Simulation summary

We ran r2SCAN meta-GGA on SrCuTeF [No. 11] (ISPIN = 1) and found that its mean atomic volume is 20.7 Å³/atom.
We ran r2SCAN meta-GGA on the manganese ruthenium arsenide MnRuAs4 [No. 10] and found that its mean atomic volume is 17.2 Å³/atom.
When the magnesium platinum silicide MgPt2Si2 [No. 11] is calculated with r2SCAN meta-GGA, the mean atomic volume is 17.6 Å³/atom.
When the hafnium titanium nitride Hf2TiN3 [No. 186] is calculated with r2SCAN meta-GGA, the mean atomic volume is 10.9 Å³/atom.
When intermetallic Ti2Mn4Al3 [No. 164] is calculated with r2SCAN meta-GGA, the mean atomic volume is 14.2 Å³/atom.
We ran r2SCAN meta-GGA on intermetallic Y3Pd [No. 62] and found that its mean atomic volume is 28.3 Å³/atom.
We ran HSEsol on the lithium strontium phosphide Li2SrP2 [No. 139] and found that its mean atomic volume is 17.9 Å³/atom.
We ran r2SCAN meta-GGA on the vanadium manganese nickel phosphide VMn2NiP2 [No. 26] and found that its mean atomic volume is 12.2 Å³/atom.
We ran r2SCAN meta-GGA on the scandium nickel germanide ScNi2Ge3 [No. 139] and found that its mean atomic volume is 15.5 Å³/atom.
When GST124 [No. 160] is calculated with r2SCAN+D4, the mean atomic volume is 31.5 Å³/atom.
We ran r2SCAN+rVV10 on La3SbN2 [No. 59] and found that its mean atomic volume is 24.2 Å³/atom.
When As2Te2S [No. 12] is calculated with rev-vdW-DF2, the mean atomic volume is 26.7 Å³/atom.